## ordered Mg₀.₂₅Cd₀.₇₅S₀.₅Te₀.₅ (Cm)
DFT (PBEsol) results
remark: doubtful
mean electronic relative permittivity: 7.088
long-wavelength refractive index (mean over directions): 2.662